Calculated properties

Ta3HfW2 (space group P4/mmm) was studied in r²SCAN+SOC, where its volume equals 17.9 Å³/atom. Sc3Zn2Ga (space group P-3m1) was studied in PET-OMat-S (machine-learned potential), where its elastic constant C44 equals 35.01 GPa, its Poisson's ratio (Hill average) equals 0.274, its longitudinal speed of sound in a polycrystal equals 5.131 km/s, its transverse speed of sound in a polycrystal equals 2.864 km/s and its elastic Debye temperature equals 356.6 K. Within BLYP, Al₃InAs₄ (space group P4̄3m, #215) is found to have a calculated smallest direct gap of 0.817 eV. AgAlSTe (space group I2₁2₁2₁, #24) was studied in LC-ωPBE, where its calculated smallest direct gap equals 6.668 eV. MgScPtAu (space group F4̄3m, #216) (same cell size and shape as MgScPtCu) was studied in HISS, where its lowest optical phonon at the zone centre (negative if imaginary) equals 80.33 cm⁻¹. Within RPA@r²SCAN, Ba₂YAuO₆ (space group Fm3̄m, #225) is found to have a formation energy of -2.30 eV/atom. In₂Ga₃Sb₅ (space group I4̄m2, #119) was studied in SevenNet-l3i5 (machine-learned potential), where its volume equals 32.5 Å³/atom. Within DFT-r2SCAN, SrAuPtSi₂ (space group I4̄m2, #119) (same cell size and shape as SrAuCuSi₂) is found to have a resistivity from phonons at 300 K (in the basal plane) of 33.59 μΩ cm, a resistivity from phonons at 300 K (along c) of 22.85 μΩ cm, an electron-phonon coupling constant λ of 0.679 and an electrons' mean free path at 300 K of 5.248 nm.